Calculated properties

Compound & System & Method & Remark & Surface-normal component of the infrared intensity per cell [km/mol] \\
\hline
amorphous SiO$_{2}$ bearing 2.1 O-bound trimethylsilyl (TMS) groups and 2.1 OH per square nanometer & band of the symmetric Si-O stretch of OH bonded to Si (mixed with the bend of OH bonded to Si; one mode per cell), 1.5 nm² cell & PBEsol & not checked against measurements; one small patch, and a learned potential made the glass & 0.1 \\